Simulation summary

Cr2 K2 Mn1 S6 (C2/m) | HSE | calculated lowest direct bandgap 1.40 eV
BaFeF6 (R-3m) | r2SCAN+U | fluorine electric field gradient (V_zz) 13.9 ×10²¹ V/m² | fluorine electric field gradient (EFG) asymmetry parameter 0.24
As1 K4 Na2 P1 (P-6m2) | r2SCAN+rVV10 | number of electrons in occupied 3p states per K atom 6.0 | occupied K 3p band centre relative to the VBM -14.68 eV | number of electrons in occupied 4s states per As atom 1.8 | occupied As 4s band centre relative to the VBM -8.63 eV | number of electrons in occupied 4p states per As atom 4.8 | occupied As 4p band centre relative to the VBM -0.52 eV
La1 N1 O1 Sr1 (R3m) | r²SCAN | B/G ratio 1.94 | longitudinal elastic wave velocity (v_l) 5.46 km s⁻¹ | shear sound velocity 3.02 km s⁻¹ | Debye velocity 3.37 km s⁻¹ | Debye temperature (Θ_D) 381 K | κ_min 0.93 W/(m K)
Cr2 O8 Sr1 Tl2 (R-3m) | r²SCAN | energy above the hull (EAH) 2 meV atom⁻¹ | cohesive energy 4.75 eV per atom | crystallographic density D_x 5.89 g/cm³ | formation energy with SOC -1.978 eV per atom
Cu1 Se8 Ta4 (P6₃/mmc) | r²SCAN | N(E_F) with SOC 0.38 per eV per atom
ZrNb2Fe9 (R-3m) | r²SCAN | smallest iron–iron separation d_min 2.40 angstrom | nearest-neighbour Nb–Fe distance 2.80 angstrom | nearest-neighbour Zr–Fe distance 2.82 angstrom
Au1 Pd5 Se8 (F-43m) | r²SCAN | calculated E_g 0.00 eV
Ag7Nb(SO4)6 (R-3) | r2SCAN shifted to the HSE06 gap | long-wavelength limit of the optical refractive index n_∞ 1.81 | ε_∞ 3.28 | refractive index at 589 nm 1.86 | long-wavelength refractive-index anisotropy 0.008 | birefringence at 589 nm 0.013 | Abbe coefficient 18
BaZrWO6 (P-31c) | r²SCAN | number of electrons in occupied 2p states per O atom 4.9 | occupied O 2p band centre relative to the VBM -2.00 eV
Ag1 Ca3 Ga1 (Cmcm) | r²SCAN | bulk elastic modulus 32 GPa
Li3Pa3ZrSe8 (R-3m) | r²SCAN | density of states at the Fermi level 0.49 per eV per atom
C₄H₆N₁₄Ni (P-1) | r2SCAN+rVV10 | number of electrons in occupied 1s states per H atom 0.6 | occupied H 1s band centre relative to the VBM -7.02 eV
K2PdRh2O6 (C2/m) | r²SCAN | mean atomic volume 13.6 Å³/atom
Ba4 Bi1 Te2 (I4₁/amd) | r2SCAN+rVV10 | ΔE_f -1.54 eV per atom
ErTm5N6 (C2/m) | r²SCAN | nearest-neighbour Tm–N distance 2.39 angstrom | nearest-neighbour Er–N distance 2.40 angstrom
Ti2C (Pnma) | r²SCAN | single-crystal elastic constant C11 271 GPa | single-crystal elastic constant C12 86.5 GPa | single-crystal elastic constant C13 131 GPa | single-crystal elastic constant C22 371 GPa | single-crystal elastic constant C23 91.3 GPa | single-crystal elastic constant C33 252 GPa
Ge1 In2 Sr8 (C2/m) | r²SCAN | average Bader charge of Sr 1.09 e | average Bader charge of In -2.92 e | average Bader charge of Ge -2.85 e
In3 Mg3 Pd2 Pt1 (P-62m) | r²SCAN | ΔE_f -0.58 eV per atom
Ca1 O4 Y2 (Pnma) | r2SCAN+SOC | bandgap (r2SCAN, SOC included) 4.25 eV
CaRuO3 (R-3c) | r²SCAN | reflectance (λ = 450 nm) 26 % | reflectance (λ = 550 nm) 22 % | reflectance (λ = 633 nm) 18 % | reflectance (λ = 650 nm) 17 %
Al4 Cu9 La1 (I4/mcm) | r²SCAN | nearest-neighbour Cu–Al distance 2.47 angstrom | smallest copper–copper separation d_min 2.48 angstrom | nearest-neighbour La–Al distance 3.39 angstrom
C₇H₇ClN₂S (P-1) | r2SCAN+rVV10 | number of electrons in occupied 2p states per C atom 2.7 | occupied C 2p band centre relative to the VBM -5.13 eV | number of electrons in occupied 1s states per H atom 0.6 | occupied H 1s band centre relative to the VBM -6.68 eV | number of electrons in occupied 2p states per N atom 3.9 | occupied N 2p band centre relative to the VBM -5.82 eV
Cl11 Cs1 Hg5 (C2/m) | r2SCAN+rVV10 | nearest-neighbour Hg–Cl distance 2.32 angstrom | nearest-neighbour Cs–Cl distance 3.31 angstrom